Calculated properties

formula	symmetry	system	method	theoretical energy gap [eV]
Y3Ge2	P4/mbm	(100) surface, 7.5 Å film	GAM	0.00
Rh4Cu (10-11) surface	#166	4.6-Å-thick slab	HSE12s	0.00
Mg3Hf2 (11-20) surface	#166	11.1-Å-thick slab	HSE06 hybrid DFT	0.00
RuPtO4 (010) surface	#14	6.7-Å-thick slab	PBEsol+DMFT	0.00